{"compound": "Gd4CoAl", "space_group": "F-43m", "method": "PBE+U", "lattice constant a [Å]": 13.50}